First-principles data

Formula	Case	Theory	Remark	Result
pristine (110) surface of rutile TiO2	ordered monolayer of the alcohol C8H18O (R-OH → RO* + H*, R = octyl, H* on a surface anion)	optB88-vdW on rev-vdW-DF2 geometries	not checked against measurements; sensitive to the slab's thickness; a small difference, which magnifies errors; at one density or more, protons moved, so the layer isn't quite the equation's product	reaction energy per added molecule (on going from 2.61 to 3.49 per nm², negative if favourable) -2.5 eV; reaction energy per added molecule (on going from 3.49 to 5.23 per nm², negative if favourable) -1.1 eV
bare Pt(111) substrate	ordered monolayer of the phosphonic acid C18H39O3P (R-PO(OH)2 → RPO3H* + ½ H2, R = octadecyl)	BEEF-vdW on rev-vdW-DF2 geometries	not checked against measurements; a small difference, which magnifies errors	reaction energy per added molecule (on going from 3.75 to 4.28 per nm², negative if favourable) -1.4 eV